DFT results

Task: estimate the r2SCAN+rVV10 result for (cyclopentadienyl)tris(dimethylamido)hafnium adsorbed on a full inhibitor layer of (dimethylamino)trimethylsilane (bound by SiMe3(NMe2) → SiC5H14N* + ½ H2; 1.9 per nm²), less one molecule per cell, on bare ruthenium(0001) (1.57 nm² supercell).
Answer: shortest distance from the molecule's Hf to the surface's Ru 2.97 Å, shortest distance from the molecule's N to the surface's Ru 2.19 Å, height of the precursor's Hf above the undisturbed layer's top heavy atom -1.9 Å and net Bader charge of the adsorbed molecule 0.00 e